Within r²SCAN, interstitial C next to interstitial O in 4H-SiC (space group P63mc) (4H polytype, charge +2, Cs symmetry) (remark: further local modes may be missing) is found to have an average C–C bond length over 2 bonds to the defect C of 1.409 Å, an O-C bond distance at the defect site of 1.462 Å and a net integrated spin magnetization of 0 Bohr magnetons.